DFT results

ordered Sn₀.₃₇₅Si₀.₁₂₅Ge₀.₅ [P3m1], ε = +3% along [0001], all other strain components zero by GFN1-xTB (tight binding) -> energy relative to the unstrained structure 8.148 meV per atom, uniaxial stress (tension positive) 2.990 GPa